First-principles data

r2SCAN+rVV10 run on Eu2GeI6 (space group P-31m) finished: distance to the next valence band of its spin = 0.00 eV, distance to the valence top of the other spin = 2.20 eV